Simulation summary

| Crystal | Symmetry | Case | Method | Remark | Result | observed |
|---|---|---|---|---|---|---|
| clean molybdenum (110) surface | - | reaction [C2H5O]* + Hf(NMe2)4 → NMe2* + [C2H5O]Hf(NMe2)3 (Hf(NMe2)4 = tetrakis(dimethylamido)hafnium) at a full inhibitor layer of ethanol (bound by EtOH → C2H5O* + ½ H2; 5.9 per nm²), less one molecule per cell,, supercell area of 1.54 nm² | optB88-vdW//r2SCAN+rVV10 | not checked against measurements; the reference layer relaxed to a lower form; the top may be a constrained point on the way into the layer | ETS relative to the separated reactants 1.87 eV | - |
| gas-phase dissociative electron attachment e⁻ + SnH3(vinyl) → SnH2(vinyl)⁻ + H | - | - | ωB97M-V//ωB97X-D3(BJ) | not checked against measurements | thermodynamic threshold (T = 0 K) 1.32 eV | - |
| sapphire (Al2O3) | - | Ag interstitial migration, path: the lowest for long-range travel, charge +2 | r2SCAN meta-GGA | not checked against measurements | migration energy ΔEm 2.12 eV | - |
| a-In-Zn-O (cation ratio In:Zn = 1:3) | - | Zn atom (bonded to 4 O; 3.24 Å from the defect) at interstitial H (charge -1; as H on metal; nearest metals Zn at 1.7 Å, Zn at 1.7 Å, Zn at 2.6 Å, In at 3.0 Å and Zn at 3.1 Å) | r2SCAN meta-GGA | such values missed their lab check; a learned potential made the glass; usually not the lowest form at this charge; includes a lasting rearrangement of the glass | ⁶⁷Zn NMR quadrupolar coupling parameter C_Q 20.3 MHz; electric-field-gradient (EFG) asymmetry η 0.56 | - |
| an extra F atom in amorphous Ru50Ta50 | - | in one cell, at the most stable site, with nearby atoms Ta 2.09, Ta 2.20, Ta 2.30, Ta 2.42 Å away | r2SCAN meta-GGA | a learned potential made the glass | AIM charge of F -0.85 e; rough estimate of the partial volume of fluorine 7.1 Å3; displacement of the most displaced host atom (Ta) 0.40 angstrom | - |
| Fe | #229 | ferromagnetic phase | r2SCAN on rescaled RPBE geometries | this functional tends to overestimate metals' moments | net magnetization 2.71 μB per atom | saturation moment per atom = 2.2 μB (bulk) |
| polar orthorhombic (Pca21) ZrO2 with Sr on 3.12% of the cation sites and compensating vacancies on 1.56% of the O sites | - | lattice-matched to the polar phase's (001) plane under +2% biaxial strain, own minimum-energy orientation, cation disorder from a single Zr31SrO63 SQS | HSE06 on r2SCAN+rVV10 geometries | not checked against measurements | calculated energy gap (counting any defect levels) 5.09 eV | - |
| dissociation of adsorbed N2H4 into adsorbed NH2NH and H on the Ir(111) surface precovered with 1.2 MeCp ligands per nm² | - | A = 1.61 nm² | RPBE//rev-vdW-DF2 | not checked against measurements | reaction energy with each species adsorbed separately 0.13 eV | - |